{"compound": "jacutingaite (HgPt₂Se₃)", "system": "r2SCAN-relaxed structure", "method": "LAK + Boltzmann transport with a constant relaxation time", "remark": "the same calculation in r2SCAN missed its lab check on Hall coefficients for a constant mean free path", "ordinary weak-field Hall coefficient at 295 K (negative if electron-like) (field along a) [×10⁻¹⁰ m³/C]": -116, "ordinary weak-field Hall coefficient at 295 K (negative if electron-like) (field along c) [×10⁻¹⁰ m³/C]": -120, "ordinary weak-field Hall coefficient at 295 K (negative if electron-like) (averaged over directions) [×10⁻¹⁰ m³/C]": -117}